Computed values

CaBe2Ge2-type TbIr2Si2 | r2SCAN | states at the Fermi level 0.44 per eV per atom
Ir6 Sc3 Si5 (Pmmn) | r2SCAN | states at the Fermi level 0.36 per eV per atom
Y5Rh2In (I4/mcm) | r2SCAN | states at the Fermi level 0.84 per eV per atom
Pd5 Pt1 Ti2 (Pbam) | r2SCAN | states at the Fermi level 0.29 per eV per atom
Ca1 Cu1 Ge3 (I4mm) | r2SCAN | states at the Fermi level 0.22 per eV per atom
Ga1 Ru1 Sc4 (P4/mmm) | r2SCAN | states at the Fermi level 0.79 per eV per atom
FeSb2 (Pnnm) | r2SCAN | states at the Fermi level 0.20 per eV per atom
Ge3 Pt7 Sr2 Zr1 (I-4m2) | r2SCAN | states at the Fermi level 0.37 per eV per atom